DFT results

the surface reaction CH3C(CH)CH3_ads → CH3C(C)CH3_ads + H_ads on single-crystal Ru(10-11) was studied in r2SCAN+rVV10//rev-vdW-DF2 (remark: not checked against measurements), where its reaction energy (each species adsorbed separately) equals -0.62 eV.
Within scalar-relativistic CCSD(T), a single gas-phase pair of neutral He and Ba atoms (lowest electronic state found, relative to the separated-atom limit) (remark: not checked against measurements) is found to have an interaction energy (0.8 Å apart) of 70.59 eV, an interaction energy (0.9 Å apart) of 47.29 eV, an interaction energy (1 Å apart) of 32.76 eV, an interaction energy (1.1 Å apart) of 23.30 eV, an interaction energy (1.2 Å apart) of 16.82 eV and an interaction energy (1.3 Å apart) of 12.21 eV.
Within r2SCAN+rVV10, ZrO2:Er (Pca2₁, 6.25% cation-site substitution, 1.56% of O sites vacant for charge balance) (fully relaxed (zero stress), one Zr30Er2O63 SQS realization, single ferroelectric domain, Voigt axes 1 ∥ long lattice vector and 3 ∥ P counted from fluorite) (remark: not checked against measurements) is found to have a piezoelectric constant d33 of -2.5 pm/V, a piezoelectric constant d31 of -1.3 pm/V, a piezoelectric constant d32 of -3.4 pm/V, a piezoelectric constant d15 of -2.2 pm/V, a piezoelectric constant d24 of 8.7 pm/V and a piezoelectric constant d33,f of a clamped film (along c) of -4.06 pm/V.
Within r2SCAN+rVV10, one CO molecule in hydrogenated amorphous silicon nitride (SiN:H) with 20% H (modelled as Si44N62H26) (at one cell's bottleneck, in a ring of 6 Si and 6 N atoms, centred 0.84 Å from the nearest atom of the undisturbed glass, closest contact C to H 1.89 Å) (remark: the glass is a bond-switching model; for the intact gas, which may also react with the glass) is found to have a length of the hop over the barrier of 6.7 Å, a largest net move of an atom of the glass in the hop over the barrier of 0.9 Å, a barrier of that single hop from its shallower side (at coarser settings) of 1.23 eV and a barrier of that single hop from its deeper side (at coarser settings) of 3.34 eV.
Within scalar-relativistic r2SCAN, a single gas-phase pair of neutral K and Ga atoms (lowest electronic state found, relative to the separated-atom limit) (remark: not checked against measurements) is found to have an interaction energy (0.5 Å apart) of 1123.2 eV, an interaction energy (0.6 Å apart) of 600.4 eV, an interaction energy (0.7 Å apart) of 347.7 eV, an interaction energy (0.8 Å apart) of 217.0 eV, an interaction energy (0.9 Å apart) of 142.2 eV and an interaction energy (1 Å apart) of 95.17 eV.
An O atom (bonded to 2 In and 1 Zn; 2.73 Å from the defect) at an O vacancy holding one H (charge -1; as H on metal; the missing O was bonded to 3 In and 1 Ga; nearest metals Ga at 1.6 Å, In at 2.2 Å, In at 2.4 Å, In at 2.5 Å and Ga at 3.4 Å) in a-In–Ga–Zn–O with cation ratio In:Ga:Zn = 2:1:2 was studied in DFT-r2SCAN (remark: not checked against measurements; a learned potential made the glass; the structure isn't a minimum in HSE06; it may ionize in a larger cell; metals trap two of the electrons, and in HSE06 such forms are almost never as stable as charge +1; without the cell's charged background, about 0.2 eV higher per unit of positive charge; with the core hole its sign may differ), where its initial-state O 1s binding-energy shift (relative to its element's mean in the defect-free film) equals -0.69 eV and its initial-state O 1s binding-energy shift (relative to the same atom without the defect) equals -0.06 eV.
P21/c Hf0.5Zr0.5O2 with 6.25% of the cations replaced by Si (polar-phase (001) in-plane lattice, ε∥ = -1%, this phase in its lowest-energy epitaxial orientation, single quasirandom Hf15Zr15Si2O64 supercell) was studied in r2SCAN+rVV10 (remark: the monoclinic phase is strongly distorted), where its effective coordination number of Si equals 4.4, its mean bond length of Si equals 1.717 Å, its effective coordination number of Hf equals 6.5, its mean bond length of Hf equals 2.115 Å, its effective coordination number of Zr equals 6.4 and its mean bond length of Zr equals 2.128 Å.
A freestanding 1.34-nm-thick (010)-oriented thin film of Ni1 Si1 in #62 (8-atomic-layer-thick film) was studied in RPBE on rescaled r2SCAN geometries (remark: not checked against measurements), where its excess energy over the bulk crystal (0 K) equals 0.188 eV/atom and its excess energy per nominal surface area (0 K) equals 1.64 J/m².
Within ωB97X-D3(BJ), gaseous InH3(AsH3)⁻ (doublet, anion of: (arsine)trihydridoindium) is found to have a zero-point energy of 1.011 eV, a lowest harmonic wavenumber of 90 cm-1 and a highest harmonic wavenumber of 2251 cm-1.
Within RPBE//rev-vdW-DF2, CH3N(C)CHCHN(CH2)CH2 adsorbed on Ni-terminated δ-Ni2Si(100) (axes b < a < c) (remark: the same calculation in rev-vdW-DF2 missed its lab check) is found to have a formation energy (against CH4(g), NH3(g) and H2(g)) of 10.16 eV.
An O atom (bonded to 1 Ga and 3 Zn; 2.95 Å from the defect) at an O vacancy (charge 0; the missing O was bonded to 1 In, 1 Ga and 2 Zn; nearest metals Zn at 1.5 Å, Ga at 2.0 Å, Zn at 2.3 Å, In at 2.9 Å and Ga at 3.3 Å) in InGaZnO4 in the amorphous state was studied in DFT-r2SCAN (remark: not checked against measurements; a learned potential made the glass; with the core hole its sign may differ), where its initial-state O 1s binding-energy shift (relative to its element's mean in the defect-free film) equals 1.16 eV and its initial-state O 1s binding-energy shift (relative to the same atom without the defect) equals 0.38 eV.
Within r2SCAN+rVV10, individual Bi atom on a free-standing graphene membrane with one C vacancy, its 3 undercoordinated neighbours replaced by N (adatom at its binding site) is found to have a Bader charge of Bi of 0.79 e, a Hirshfeld moment of Bi of 1.30 μB, a net spin moment of 2 μB and a shortest Bi-N distance of 2.37 Å.
An In atom (bonded to 5 O at 2.06 to 2.22 Å) (the lower in coupling of 2 such) in amorphous In2O3 (defect-free, quenched sample 3) was studied in r2SCAN with semicore states (remark: such values missed their lab check, which had only other elements; a learned potential made the glass), where its quadrupole coupling C_Q of ¹¹⁵In equals -245 MHz.
atomic H adsorbed on Al/Ni-terminated NiAl(110) precovered with 12.8 Al per nm² (lateral cell area: 0.94 nm²) was studied in RPBE//rev-vdW-DF2 (remark: the same calculation in rev-vdW-DF2 missed its lab check on clean surfaces), where its formation energy (against H2(g)) equals 0.00 eV and its change in adsorption energy from the clean surface (positive if weaker) equals 0.18 eV.
Within PBE0-D3(BJ), the gas-phase reaction CH2C(NH2)NH2 → CHCNH2 + NH3 (remark: not checked against measurements) is found to have a reaction enthalpy at 298 K of 182.1 kJ/mol and a reaction entropy at 298 K and 1 bar of 162 J/(mol K).
the RuCl3 + O channel of gas-phase RuOCl3 dissociation was studied in ωB97M-V//ωB97X-D3(BJ) (remark: not checked against measurements; unsure, as CCSD(T) disagrees), where its bond dissociation energy at 0 K equals 3.90 eV.
Within transition-state theory on HSE06-D3(BJ)//r2SCAN+rVV10, the reaction Mo(CO)6 → Mo(CO)5* + CO at a full inhibitor layer of butyl(dimethylamino)dimethylsilane (bound by SiMe2(nBu)(NMe2) + H* → SiC6H15* + C2H7N; 2.7 per nm²) on amorphous Al2O3 with 7.2 OH per nm² (1.11 nm² cell, gas at 10 Pa) (remark: not checked against measurements; from a constrained structure, not a true saddle; one patch of a glass that a learned potential made; the final products' energy is unknown; the slab has a lower form; with estimated vibrations) is found to have a log10 of the net rate per site in s⁻¹, ignoring competing reactions (150 °C) of -68.4, a log10 of the net rate per site in s⁻¹, ignoring competing reactions (250 °C) of -55.4 and a log10 of the net rate per site in s⁻¹, ignoring competing reactions (350 °C) of -46.5.
Within r2SCAN+rVV10, the reaction InCl3(g) → InCl2* + Cl* (dissociative adsorption; the two halves go to neighbouring atoms of two dimers in one row) at whichever two nearby dimer atoms give the lowest path (bare Si and bare Si) on clean Si(001)-(2×1) surface (lateral cell area of 2.36 nm²) (remark: not checked against measurements; a state with two lone dangling bonds may have a lower, spin-polarized form; other bonds change too; the path was followed in a higher electronic state) is found to have a reaction energy (from the separated reactants to the product) of -3.80 eV.
Within r2SCAN on HSE06 geometries, Ni_i in monoclinic HfO2 (charge +1, spin 1/2, about Ci symmetry, nucleus: O with 4 Hf at 2.14 to 2.28 Å, 2.68 Å from the atom with the most spin, mean of 2 alike) is found to have a quadrupole coupling eQVzz/h of ¹⁷O of -0.91 MHz and a net spin on the atom (in its Voronoi cell) of -0.005 electrons.
Within rev-vdW-DF2//r2SCAN+rVV10, the reaction O-H* + Ru(cymene)(chd) → O-Ru(chd)(cymene·H)* (Ru(cymene)(chd) = (1,3-cyclohexadiene)(p-cymene)ruthenium) on a-TiO2 with a surface OH coverage of 4.1 per nm² (slab cell with a surface area of 1.46 nm²) (remark: r2SCAN+rVV10 missed its lab check on barriers; a lower path may exist; one patch of a glass that a learned potential made) is found to have an activation barrier (from the adsorbed state) of 1.52 eV and a transition-state energy (relative to the separated reactants) of 0.39 eV.
Within optB88-vdW//rev-vdW-DF2, the reaction CCCH2CH(O)O* + O* → CCCHCH(O)O* + OH* on W(110) (remark: the same calculation in rev-vdW-DF2 missed its lab check) is found to have an activation barrier from the separately adsorbed reactants of 2.25 eV.
Within DFT-HSE06, V_Zr in monoclinic ZrO2 in #14 (net magnetization 1 μB (q = -3), 0 μB (q = -4)) (remark: one charge is never the lowest (negative U); such energies were too low in their lab check) is found to have a vertical emission energy if radiative (electron capture at charge -3) of 1.83 eV and a vertical photoionization energy (electron release from charge -4) of 4.82 eV.
a Ge dangling bond back-bonded to three O atoms near the GeO2/Ge(111) interface (5.9 Å into the amorphous GeO2 from interface 2, total charge 0, reaction: Ge• + H2 → Ge-H + H) was studied in RPBE (remark: one path at one site in one model; not checked against measurements), where its energy of the initial state relative to the neutral dangling bond alone and H2 in the gas equals 0.09 eV, its energy of the transition state relative to the neutral dangling bond alone and H2 in the gas equals 1.51 eV, its energy of the final state relative to the neutral dangling bond alone and H2 in the gas equals 1.47 eV and its reaction energy from separated reactants to separated products equals 1.27 eV.
An O atom (bonded to 3 In; 3.16 Å from the defect) at interstitial H (charge -1; as H on metal; nearest metals In at 1.9 Å, In at 2.2 Å, In at 2.5 Å, In at 3.4 Å and In at 3.6 Å) in a-In–Ga–Zn–O with cation ratio In:Ga:Zn = 10:1:1 was studied in HSE06 on r2SCAN geometries (remark: such values missed their lab check; a learned potential made the glass; usually not the lowest form at this charge; includes a lasting rearrangement of the glass), where its quadrupole coupling C_Q of ¹⁷O equals 4.88 MHz.
Al2 Co1 Y1 in #63 (DFT-r2SCAN optimised structure, a0 < c0 < b0) was studied in LAK + Boltzmann transport with a constant mean free path (remark: the same calculation in r2SCAN missed its lab check), where its apparent carrier density from the size of the mean Hall coefficient at 295 K equals 6.15 ×10²² cm⁻³ and its Hall mobility at 295 K per nm of mean free path equals 0.747 cm²/(V s).
Within rev-vdW-DF2//r2SCAN+rVV10, the reaction [C4H4N]* + Hf(NMe2)4 → NMe2* + [C4H4N]Hf(NMe2)3* (Hf(NMe2)4 = tetrakis(dimethylamido)hafnium) at a full inhibitor layer of pyrrole (bound by pyrrole → C4H4N* + ½ H2; 4.0 per nm²) on bare Cu(111) surface (slab cell with a surface area of 1.48 nm²) (remark: not checked against measurements) is found to have a transition-state energy (relative to the separated reactants) of 1.12 eV and an activation barrier (from the adsorbed state) of 1.87 eV.
Within rev-vdW-DF2//r2SCAN+rVV10, the reaction BH3(g) → BH2* + H* (dissociative adsorption; BH2 goes to the C atom and H to the Si atom) at an atom of a step's edge and a top atom bonded to it (bare C and bare Si) on otherwise H-covered 4H-SiC(0001) with bilayer steps (2.62 nm² cell) (remark: not checked against measurements) is found to have a reaction energy (from the separated reactants to the product) of -3.09 eV.
Within CCSD(T)//ωB97X-D3(BJ), the gas-phase dissociation Sb(NMe2) → Sb + NMe2 (remark: not checked against measurements; a ground state's spin is unsure) is found to have a bond dissociation energy at 0 K of 1.80 eV.
rutile-structured TiO2 with 1 aluminum substituted for titanium and 1 interstitially incorporated hydrogen per 8 formula units (lowest-energy site configuration examined, film of (110) orientation biaxially strained to 0%, P1 space group, axes as in ideal rutile with b ≥ a) was studied in DFT (LDA) (remark: not checked against measurements; the cell is polar, so this may be a frozen ferroelectric's response; undoped rutile TiO2 comes out much too soft; includes local shifts around the defects), where its ionic polarization from formal charges equals 8.9 μC/cm².
Within r2SCAN+rVV10, an O atom (bonded to C and Ti) of intact adsorbed Ti(OMe)4 on bare RuAl(110) (coverage 1.00 per nm²) is found to have a bond length O-C of 1.40 Å, a bond length O-Ti of 1.81 Å and a height above the adsorbate-free surface's top heavy atom of 3.3 Å.
A Ga atom (bonded to 4 O; 3.92 Å from the defect) at an O vacancy (charge 0; the missing O was bonded to 4 Zn; nearest metals Zn at 1.5 Å, Zn at 1.8 Å, Zn at 1.9 Å, Zn at 2.8 Å and Zn at 3.3 Å) in a-In–Ga–Zn–O with cation ratio In:Ga:Zn = 1:1:4 was studied in DFT-r2SCAN (remark: not checked against measurements; a learned potential made the glass; with the core hole its sign may differ), where its initial-state Ga 1s binding-energy shift (relative to its element's mean in the defect-free film) equals 0.04 eV and its initial-state Ga 1s binding-energy shift (relative to the same atom without the defect) equals -0.09 eV.
the Zr(OH)3-NH2 + HF/H3O⁺ reaction (aq, Zr–N cleavage, cluster model of oxidized Zr nitride surface) (3 extra explicit H2O, [preassociated etchant] = 1 M, via initial coordination of the entering group to the metal) was studied in LC-ωPBE-D3(BJ)/SMD//B3LYP-D4 (remark: this method missed its lab check; the metal has fewer neighbors than in many solids, so may react far more easily than its film; the metal may hold too few waters; ωB97M-V's barriers on metals are below measured ones), where its Gibbs energy barrier at 25 °C (largest rise from the reactants or any minimum reached first) equals 48.4 kJ/mol and its log10 of the Eyring rate per bond in s⁻¹ (25 °C, 1 mol/L of preassociated etchant) equals 4.3.